DFT results

- LaRuGe in P4/nmm: r2SCAN bulk modulus 74 GPa
- Sc3Sb2Se in Immm, (010) surface: r2SCAN surface energy 0.54 J/m2